Computed values

formula  symmetry  functional  relative energy vs. the Cc polymorph [meV/atom]
fluorite-type SnO2  Fm-3m, cubic  MS-PBEl  -113.1